With r2SCAN+U, we obtain for tetragonal Fr2FeF6 in I4/mmm a distance to the next valence band of its spin of 1.25 eV and a distance to the valence top of the other spin of 1.16 eV.
With r2SCAN+rVV10, we obtain for cubic Cs4Ca3InBr12 in Im-3m a distance to the next valence band of its spin of 2.25 eV.